{"formula": "anatase-type TiO2 with Ti-site co-doping by 1 Mg and 2 Ta per 16 formula units", "case": "most stable of the configurations tested, unstressed P-4m2 structure", "xc": "r2SCAN+rVV10", "remark": "not checked against measurements", "Δr_max(O) from the ideal site [Å]": 0.15}
{"formula": "perovskite SrHfO3 with 4 Ba for Sr in 8 formula units", "case": "one quasi-random cell, stress-free, space group Pmm2", "xc": "r2SCAN+rVV10", "remark": "not checked against measurements", "Δr_max(O) from the ideal site [Å]": 0.34}
{"formula": "BaTiO3 perovskite with 2 Nb on Ti sites and 1 barium vacancy per 8 f.u.", "case": "lowest-energy arrangement identified, zero stress, space group Cm (No. 8)", "xc": "r2SCAN+rVV10", "remark": "not checked against measurements", "Δr_max(O) from the ideal site [Å]": 0.08}
{"formula": "a (111) superlattice of perovskite SrTiO3 and CaTiO3", "case": "2 and 2 cation planes in turn, stress-free, space group P1", "xc": "r2SCAN+rVV10", "remark": "not checked against measurements", "Δr_max(O) from the ideal site [Å]": 0.42}
{"formula": "SrTiO3 (perovskite, 4 f.u. cell, 1 Ba in place of Sr)", "case": "(001) film clamped to the lattice of LaNiO3, space group Cmm2", "xc": "r2SCAN+rVV10", "remark": "not checked against measurements; for one orientation of the dopants", "Δr_max(O) from the ideal site [Å]": 0.17}
{"formula": "SrTiO3 (perovskite, 4 f.u. cell, 1 Hf in place of Ti)", "case": "epitaxial (001) film, +1% in-plane biaxial strain, P1 symmetry", "xc": "r2SCAN+rVV10", "remark": "not checked against measurements; for one orientation of the dopants", "Δr_max(O) from the ideal site [Å]": 0.30}
{"formula": "SrTiO3 (perovskite, 8 f.u. cell, 1 Ca in place of Sr)", "case": "P1 space group, no applied stress", "xc": "r2SCAN+rVV10", "remark": "not checked against measurements", "Δr_max(O) from the ideal site [Å]": 0.27}
{"formula": "TiO2 in the rutile structure with Ti partially replaced by In and W (2 and 1, respectively, in 8 formula units)", "case": "stress-free Imm2 phase, lowest-energy configuration sampled", "xc": "r2SCAN+rVV10", "remark": "not checked against measurements", "Δr_max(O) from the ideal site [Å]": 0.20}
{"formula": "TiO2 in the rutile structure with Ti partially replaced by Sc and W (2 and 1, respectively, in 8 formula units)", "case": "stress-free Imm2 phase, lowest-energy configuration sampled", "xc": "r2SCAN+rVV10", "remark": "not checked against measurements", "Δr_max(O) from the ideal site [Å]": 0.12}
{"formula": "TiO2 in the rutile structure with Ti partially replaced by Al and Ta (1 and 1, respectively, in 8 formula units)", "case": "coherent (110) epitaxy on MoO2, most stable of the configurations tested, Cm", "xc": "r2SCAN+rVV10", "remark": "not checked against measurements; for one orientation of the dopants", "Δr_max(O) from the ideal site [Å]": 0.06}
{"formula": "perovskite SrTiO3 with 7 Ba for Sr in 8 formula units", "case": "one quasi-random cell, stress-free, space group R3m", "xc": "r2SCAN+rVV10", "remark": "not checked against measurements", "Δr_max(O) from the ideal site [Å]": 0.04}
{"formula": "SrTiO3 (perovskite, 8 f.u. cell, 4 Ba in place of Sr)", "case": "one quasi-random cell, (001) film at +2% biaxial strain, space group Ama2", "xc": "r2SCAN+rVV10", "remark": "not checked against measurements; for one orientation of the dopants", "Δr_max(O) from the ideal site [Å]": 0.09}